the reaction CH3CCHC(CH2)O* + O* → CH3CCHC(CH)O* + OH* on Mo(321) by harmonic transition-state theory on r2SCAN+rVV10//rev-vdW-DF2 (remark: the same calculation in rev-vdW-DF2 missed its lab check on barriers) => log10 of the forward reaction rate per site in s⁻¹ at unit coverages and 200 °C -0.8, log10 of the forward reaction rate per site in s⁻¹ at unit coverages and 300 °C 1.6, log10 of the forward reaction rate per site in s⁻¹ at unit coverages and 400 °C 3.2, log10 of the reverse rate constant in s⁻¹ at 300 °C, per site at unit coverages 4.6
reaction Ru(cymene)(chd)* + O* → Ru(cyclo[C(CH(CH2)(CH3))CHCHC(CH3)CHCH])(chd)* + OH* on Ru(10-15) precovered with 5.9 O per nm², 1.69 nm² cell, chd: 1,3-cyclohexadiene, cymene: p-cymene by harmonic transition-state theory on RPBE//rev-vdW-DF2 (remark: the layer rearranges into a higher form than its reference, and a lower one may exist; an adsorbed state may be short-lived; it may split as it lands; the search may have missed a lower arrangement of the layer; may be too fast, as any rise to the separated fragments isn't counted) => log10 of the forward reaction rate per site in s⁻¹ at unit coverages and 200 °C -4.7, log10 of the forward reaction rate per site in s⁻¹ at unit coverages and 300 °C -1.8, log10 of the forward reaction rate per site in s⁻¹ at unit coverages and 400 °C 0.3
the reaction Rh(cyclo[CH2CH2CHCHCH2CHCHCH])* → Rh* + cyclo[CH2CH2CHCHCH2CHCHCH]* on Rh(111) by harmonic transition-state theory on r2SCAN+rVV10//rev-vdW-DF2 (remark: the same calculation in rev-vdW-DF2 missed its lab check on barriers; a much lower path may exist; DFT didn't follow the whole path; the slab's lower magnetic state isn't used) => log10 k_fwd (s⁻¹) at 200 °C 2.8, log10 k_fwd (s⁻¹) at 300 °C 4.4, log10 k_fwd (s⁻¹) at 400 °C 5.5, log10 of the reverse rate constant in s⁻¹ at 300 °C, per site at unit coverages 4.3